formula & space group & system & theory & volume per atom [Å³ per atom] \\
\hline
AlCo2Ti & P4/mmm & under biaxial strain of +1% in the (110) plane & EAM (force field) & 13.8 \\